First-principles data

Compound & Symmetry & System & Theory & Remark & Principal ⁶⁷Zn hyperfine value (smallest in size) [MHz] & Principal ⁶⁷Zn hyperfine value (middle in size) [MHz] & Principal ⁶⁷Zn hyperfine value (largest in size) [MHz] \\
\hline
ZnO & - & silver-on-zinc substitution (Ag(Zn)), charge 0, spin 1/2, about C3v symmetry, nucleus: Zn with 4 O at 1.96 to 2.00 Å, 3.26 Å from the atom with the most spin, mean of 3 alike & HSE06 & the isotropic part lacks core polarization & -5.87 & -6.18 & -7.97 \\
ZnGaInO4 & P2/m & zinc–zinc defect pair (Zn(Ga)–Zn(Ga)), Ga and Zn ordered in rows, charge 0, spin 1, about C2h symmetry, nucleus: Zn with 5 O at 1.96 to 2.20 Å, 2.04 Å from the atom with the most spin, mean of 4 alike & HSE06 & the isotropic part lacks core polarization & -6.31 & -6.63 & -7.51 \\